First-principles data

HSE06-D3(BJ)//r2SCAN+rVV10 run on hydroxylated monoclinic HfO2(-111) with 2.3 terminal and 2.3 bridging OH/nm², reaction O-H* + O-HfCl3* → (O)2HfCl2* + HCl (later ligand exchange; following O-H* + HfCl4 → O-HfCl3* + HCl; the grafted Hf is bonded to two O and one OH of the surface), 1.31 nm² surface cell (remark: not checked against measurements) finished: reaction energy ΔE_r to the isolated products = 2.14 eV, reaction energy to the adsorbed products, before desorption = 1.60 eV, E_des (product) = 0.54 eV
optB88-vdW//rev-vdW-DF2 run on dissociation of adsorbed CH3CH2CH2 into CH3CH2CH* and H* on Al-terminated θ-CuAl2(001) (remark: not checked against measurements) finished: Δ_rE for separately adsorbed species = -0.02 eV
rev-vdW-DF2 run on reaction Rh(CO)* → Rh* + CO* on Rh(111) precovered with 9.9 AlCl per nm², surface cell area 1.01 nm² (remark: this method puts whole depositions too far uphill; the surface itself rearranges; the layer rearranges into a higher form than its reference, and a lower one may exist; an adsorbed state may be short-lived) finished: Δ_rE for separately adsorbed species = 0.47 eV
rev-vdW-DF2 on r2SCAN+rVV10 geometries run on hydrogenated amorphous silicon carbon nitride (SiCN:H) with 39 at.% H (model composition Si36N22C28H54), reaction Si-H + HCl → Si-Cl + H2 of one molecule with one Si-H bond, one typical site, r(Si–H) = 1.49 Å, CN of attacked Si = 2 H + 2 C, CN of leaving H = 1 Si (remark: the same calculation in r2SCAN+rVV10 missed its lab check on reaction energies; the glass is a bond-switching model) finished: ΔE_rxn (vs. free molecule + empty glass, by-product removed to the gas phase, negative = favourable) = -0.91 eV
r2SCAN+rVV10//rev-vdW-DF2 run on CH3C(O)2CC(CH2)O* → CH3C(O)O* + CH2C(C)O* on Mo(111) (remark: not checked against measurements) finished: Δ_rE for separately adsorbed species = -0.62 eV
optB88-vdW//r2SCAN+rVV10 run on β-Si3N4(0001) with 6.0 OH and 6.0 NH per nm², reaction O-H* + MoO2Br2 → O-MoO2Br* + HBr, 1.50 nm² cell (remark: not checked against measurements; the slab has a lower form) finished: ΔE, separated reactants → adsorbed products = -0.20 eV, reaction energy from the separated reactants to the separated products = 0.04 eV, byproduct desorption energy, E_des = 0.24 eV
HSE06-D3(BJ)//r2SCAN+rVV10 run on amorphous Al2O3 with 7.2 OH/nm², reaction MoCl5 → MoCl4* + Cl* at a full inhibitor layer of pivalic acid (bound by tBuCOOH + OH* → C5H9O2* + H2O; 3.6 per nm²), less one molecule per cell,, 1.11 nm² supercell (remark: not checked against measurements; a surface atom is drawn up, over an unknown barrier; in the adsorbed product the ligand only bridges to the surface; one patch of a glass that a learned potential made; other bonds change too; the slab has a lower form) finished: ΔE, separated reactants → adsorbed products = -2.37 eV
rev-vdW-DF2 on r2SCAN+rVV10 geometries run on organosilicate glass (SiCOH) with two methyl groups to three Si (modelled as Si27C18O45H54), reaction Si-O + HF → Si-F + H-O of one molecule with one Si-O bond, at one 1.61 Å bond picked as typical, with the attacked Si bonded to 4 O, and the leaving O to 2 Si at an angle of 145° to the bond (remark: the same calculation in r2SCAN+rVV10 missed its lab check on reaction energies; the glass is a bond-switching model) finished: overall reaction energy from the free gas molecule and guest-free glass to the product (negative if downhill) = -0.24 eV
optB88-vdW//rev-vdW-DF2 run on the reaction Mo(HCl)(NH2)Cl3* → Mo(NH2)Cl3* + HCl* on Mo/N-terminated β-Mo2N(001) (remark: this method puts whole depositions too far uphill) finished: Δ_rE for separately adsorbed species = -0.06 eV
optB88-vdW//rev-vdW-DF2 run on reaction Sc(C2H5)Cp2* → Sc(C2H4)Cp2* + H* on Al/Sc-terminated Al3Sc(111) (remark: this method puts whole depositions too far uphill) finished: Δ_rE for separately adsorbed species = -0.08 eV
RPBE//rev-vdW-DF2 run on MoOBr3_ads → MoBr3_ads + O_ads on silicon-terminated tetragonal MoSi2(112) (remark: this method puts whole depositions too far uphill) finished: Δ_rE for separately adsorbed species = -0.91 eV
PBE0-D3(BJ) on r2SCAN+rVV10 geometries run on glassy AlN, reaction Al-N + H2O → Al-OH + H-N of one molecule with one Al-N bond, one 1.86 Å bond, chosen for its low-lying saddle point, between the attacked Al (bonded to 4 N) and the leaving N (bonded to 4 Al, at 86°, 107° and 162° to the bond) (remark: the same calculation in r2SCAN+rVV10 missed its lab check on reaction energies; a learned potential made the glass; other bonds change too; the search is unsure in glasses with a metal; the molecule falls apart with no barrier; the attacked bond doesn't fully break) finished: overall reaction energy from the free gas molecule and guest-free glass to the product (negative if downhill) = -1.61 eV